Experimentally, Sr2SnSe3F2 (orthorhombic) has a band gap of 2.24 eV. According to DFT-r2SCAN, Sr₂SnSe₃F₂ [No. 62] has a theoretical band gap of 1.9 eV. At the r2SCAN+rVV10 level, Sn5S6 [C2/m] shows a theoretical band gap of 0.0 eV. According to r2SCAN+rVV10, RbGdSe₂ [No. 166] has a theoretical band gap of 2.3 eV. At the DFT-r2SCAN level, CaMo2O7 [P21] shows a theoretical band gap of 4.0 eV.